First-principles data

| formula | case | theory | remark | result |
|---|---|---|---|---|
| the aqueous cleavage of the Si-N bond of Si(NHSiH3)3-NH2 (a cluster model of silicon nitride) by OH⁻ | 3 further explicit waters, etchant at 1 mol/L, associative path | DLPNO-CCSD(T)/CBS//B3LYP-D4 plus ωB97M-V/SMD solvation | this method missed its lab check | Gibbs free energy of the reactant complex relative to the separated reactants at 25 °C 33.2 kJ mol⁻¹; free energy of the Si–O bond-forming transition state TS1 relative to the isolated reactants at 25 °C 59.6 kJ mol⁻¹; Gibbs free energy of the first intermediate (adduct) relative to the separated reactants at 25 °C 31.7 kJ mol⁻¹; ΔG of TS2 vs. separated reactants (H transfer, 25 °C) 36.3 kJ mol⁻¹; ΔG(separated reactants → adduct Int2) at 25 °C 19.1 kJ mol⁻¹; relative free energy of the product complex (PC) at 25 °C, with the sum of the isolated reactants set to zero -50.7 kJ mol⁻¹ |
| Si(OH)2-Si + F⁻ reaction in water (Si–Si cleavage, (100)-like edge of the H-capped Si10 cage) | 3 further explicit waters, etchant at 1 mol/L, associative path | PBE0-D3(BJ)/SMD//B3LYP-D4 | this method missed its lab check | Gibbs free energy of the reactant complex relative to the separated reactants at 25 °C 7.5 kJ mol⁻¹; free energy of the Si–F bond-forming transition state TS1 relative to the isolated reactants at 25 °C 41.2 kJ mol⁻¹; Gibbs free energy of the first intermediate (adduct) relative to the separated reactants at 25 °C 30.2 kJ mol⁻¹; ΔG‡ of TS2 (Si–Si scission, 25 °C) measured from the separated reactants 33.1 kJ mol⁻¹; Gibbs free energy of the second intermediate (bond cleaved, new group on the central atom) relative to the separated reactants at 25 °C 11.2 kJ mol⁻¹; Gibbs energy ΔG of transition state 3 (hydrogen transfer step) with respect to infinitely separated reactants at 25 °C 21.9 kJ mol⁻¹ |
| cleavage of the silicon–chlorine bond by aqueous F⁻ on a halogen-etched silicon surface modeled as a Si(SiH3)3–Cl cluster | no further explicit waters, etchant at 1 mol/L, direct path with no adduct | r2SCAN-D4/SMD//B3LYP-D4 | this method missed its lab check; with so few waters the separated reactants lie too high, so the etchant seems too reactive | Gibbs free energy of the reactant complex relative to the separated reactants at 25 °C 15.0 kJ mol⁻¹; relative free energy of the product complex (PC) at 25 °C, with the sum of the isolated reactants set to zero -106.8 kJ mol⁻¹ |
| the aqueous oxidation of the Ge-H bond of Ge(GeH3)(OH)2-H (a cluster model of germanium) by HO2⁻ | 3 further explicit waters, etchant at 1 mol/L, multistep oxidation | ωB97M-V/SMD//B3LYP-D4 | this method missed its lab check | Gibbs free energy of the reactant complex relative to the separated reactants at 25 °C 9.5 kJ mol⁻¹; Gibbs free energy of the first transition state (Ge-O bond formation and H transfer) relative to the separated reactants at 25 °C 27.3 kJ mol⁻¹; Gibbs free energy of the intermediate (adduct) relative to the separated reactants at 25 °C 17.4 kJ mol⁻¹; relative free energy of the product complex (PC) at 25 °C, with the sum of the isolated reactants set to zero -369.5 kJ mol⁻¹ |
| Sn–O bond cleavage in Sn(OH)3-OSn(OH)3 (a cluster model of SnO2) by HF2⁻ in aqueous solution | 1 further explicit water, etchant at 1 mol/L, a path on which the metal first binds the new group | ωB97M-V/C-PCM//B3LYP-D4 | this method missed its lab check; includes the metal's uptake of water; the metal may hold too few waters; with so few waters the separated reactants lie too high, so the etchant seems too reactive; forms with a further bridge, which can be much lower, were left out | Gibbs free energy of the reactant complex relative to the separated reactants at 25 °C -33.0 kJ mol⁻¹; free energy of the Sn–F bond-forming transition state TS1 relative to the isolated reactants at 25 °C -30.9 kJ mol⁻¹; ΔG(INT1) at 25 °C relative to separated reactants (scissile bond intact, incoming non-water ligand coordinated to the metal) -75.5 kJ mol⁻¹; ΔG of TS2 vs. separated reactants (H transfer, 25 °C) -67.7 kJ mol⁻¹; relative Gibbs energy ΔG of INT2 (bond uncleaved, incoming non-water group bound to the metal, 25 °C, separated reactants as zero) -96.7 kJ mol⁻¹; ΔG‡ of TS3 for Sn–F formation with H transfer at 25 °C, measured from the separated reactants -76.4 kJ mol⁻¹ |
| aqueous cleavage of the Zr-O bond of Zr(OH)3-OSi(OH)3 (a cluster model of a silicate of Zr) by water | 3 further explicit waters, in pure water, hydrolysis | ωB97M-V/SMD//B3LYP-D4 | this method missed its lab check; includes the metal's uptake of water; the metal may hold too few waters; forms with a further bridge, which can be much lower, were left out | Gibbs free energy of the reactant complex relative to the separated reactants at 25 °C -38.5 kJ mol⁻¹; ΔG‡ (Zr–O cleavage, 25 °C, vs. separated reactants) 16.1 kJ mol⁻¹; relative free energy of the product complex (PC) at 25 °C, with the sum of the isolated reactants set to zero -14.3 kJ mol⁻¹ |
| aqueous oxidation of the Si-Si bond of SiF2-Si on an edge of a ten-atom cage cut from silicon and capped with H, as on a (100) face (a cluster model of silicon) by peracetic acid | 3 further explicit waters, etchant at 1 mol/L, multistep oxidation | r2SCAN-D4/SMD//B3LYP-D4 | this method missed its lab check | Gibbs free energy of the reactant complex relative to the separated reactants at 25 °C 20.1 kJ mol⁻¹; Gibbs free energy of the first transition state (Si-O bond formation and H transfer) relative to the separated reactants at 25 °C 30.1 kJ mol⁻¹; Gibbs free energy of the intermediate (adduct) relative to the separated reactants at 25 °C 21.4 kJ mol⁻¹; G_rel of TS2 (Si–O formation + Si–Si scission + O–O scission + H transfer, 25 °C, zero at isolated reactants) 14.2 kJ mol⁻¹; relative free energy of the product complex (PC) at 25 °C, with the sum of the isolated reactants set to zero -488.1 kJ mol⁻¹ |
| NH4⁺-assisted Si–Ge cleavage by aqueous HF2⁻ in the Si(GeH3)(OH)2-GeH3 model of SiGe | 3 further explicit waters, etchant at 1 mol/L, its parts already together, associative path | ωB97M-V/SMD//B3LYP-D4 | this method missed its lab check | Gibbs free energy of the reactant complex relative to the separated reactants at 25 °C 16.3 kJ mol⁻¹; free energy of the Si–F bond-forming transition state TS1 relative to the isolated reactants at 25 °C 42.3 kJ mol⁻¹; Gibbs free energy of the first intermediate (adduct) relative to the separated reactants at 25 °C 35.7 kJ mol⁻¹; free energy of the second transition state (Si–Ge bond breaking) relative to the isolated reactants at 25 °C 41.8 kJ mol⁻¹; Gibbs free energy of the second intermediate (bond cleaved, new group on the central atom) relative to the separated reactants at 25 °C 26.0 kJ mol⁻¹; ΔG(TS3, 3 H transfers) vs. separated reactants at 25 °C 31.8 kJ mol⁻¹ |
| Ge-Ge bond oxidation by aqueous peracetic acid (Ge cluster model GeF3-GeH3) | 3 further explicit waters, etchant at 1 mol/L, multistep oxidation | ωB97M-V/SMD//B3LYP-D4 | this method missed its lab check | Gibbs free energy of the reactant complex relative to the separated reactants at 25 °C 26.1 kJ mol⁻¹; relative Gibbs free energy of transition state 1 at 25 °C (Ge–O bond making, Ge–Ge bond breaking and H transfer, separated reactants = 0) 32.9 kJ mol⁻¹; Gibbs energy of the first intermediate relative to the separated reactants (with the bond broken and nothing in its place, 25 °C) 10.0 kJ/mol; ΔG of IM2 relative to isolated reactants at 25 °C (bond broken, vacated site empty) 11.7 kJ mol⁻¹; Gibbs energy of the third intermediate relative to the separated reactants (with the bond broken and nothing in its place, 25 °C) 4.5 kJ/mol; Gibbs energy of the fourth transition state relative to the separated reactants (Ge-O forms, Ge-O breaks, O-O breaks and H transfer, 25 °C) 78.0 kJ/mol |
| the aqueous cleavage of the Ge-O bond of GeCl2(OH)-OGeH3 (a cluster model of GeO2) by HF with H3O⁺ | 3 further explicit waters, etchant at 1 mol/L, its parts already together, associative path | ωB97M-V/C-PCM//B3LYP-D4 | this method missed its lab check | Gibbs free energy of the reactant complex relative to the separated reactants at 25 °C 40.4 kJ mol⁻¹; Gibbs free energy of the first transition state (Ge-F bond formation and H transfer) relative to the separated reactants at 25 °C 61.6 kJ mol⁻¹; Gibbs free energy of the first intermediate (adduct) relative to the separated reactants at 25 °C 43.0 kJ mol⁻¹; ΔG(separated reactants → adduct Int2) at 25 °C 18.4 kJ mol⁻¹; relative free energy of the product complex (PC) at 25 °C, with the sum of the isolated reactants set to zero 26.6 kJ mol⁻¹ |
| Ge–Si bond cleavage in Ge(SiH3)(OH)2-SiH3 (a cluster model of SiGe) by HF2⁻ in aqueous solution | 3 further explicit waters, etchant at 1 mol/L, associative path | r2SCAN-D4/SMD//B3LYP-D4 | this method missed its lab check | Gibbs free energy of the reactant complex relative to the separated reactants at 25 °C 10.2 kJ mol⁻¹; free energy of the Ge–F bond-forming transition state TS1 relative to the isolated reactants at 25 °C 47.0 kJ mol⁻¹; Gibbs free energy of the first intermediate (adduct) relative to the separated reactants at 25 °C 22.0 kJ mol⁻¹; free energy of the second transition state (Ge–Si bond breaking) relative to the isolated reactants at 25 °C 124.5 kJ mol⁻¹; Gibbs free energy of the second intermediate (bond cleaved, new group on the central atom) relative to the separated reactants at 25 °C 114.2 kJ mol⁻¹; Gibbs energy ΔG of transition state 3 (hydrogen transfer step) with respect to infinitely separated reactants at 25 °C 110.5 kJ mol⁻¹ |
| aqueous cleavage of the Ti-N bond of Ti(OH)3-NHTi(OH)3 (a cluster model of the oxidised surface of a nitride of Ti) by oxalic acid | 3 further explicit waters, etchant at 1 mol/L, a path on which the metal first binds the new group | LC-ωPBE-D3(BJ)/SMD//B3LYP-D4 | this method missed its lab check; includes the metal's uptake of water; the metal may hold too few waters; forms with a further bridge, which can be much lower, were left out | Gibbs free energy of the reactant complex relative to the separated reactants at 25 °C 0.1 kJ mol⁻¹; Gibbs free energy of the first transition state (Ti-O bond formation and H transfer) relative to the separated reactants at 25 °C 4.2 kJ mol⁻¹; ΔG(INT1) at 25 °C relative to separated reactants (scissile bond intact, incoming non-water ligand coordinated to the metal) -25.8 kJ mol⁻¹; Gibbs free energy of TS2 (Ti–O bond formation) relative to the separated reactants at 25 °C -9.8 kJ mol⁻¹; relative Gibbs energy ΔG of INT2 (bond uncleaved, incoming non-water group bound to the metal, 25 °C, separated reactants as zero) -84.3 kJ mol⁻¹; relative free energy of the product complex (PC) at 25 °C, with the sum of the isolated reactants set to zero -126.0 kJ mol⁻¹ |